First-principles data

## GeSi₂ (space group P3̄m1), under biaxial strain of +2.4% in the (0001) plane, other dimensions fixed
HSE06 hybrid DFT results
average nearest-neighbor distance ⟨d_NN⟩: 2.402 Å
shortest Ge–neighbor distance in the first coordination shell: 2.430 Å
d_max from Ge to its first coordination shell: 2.483 Å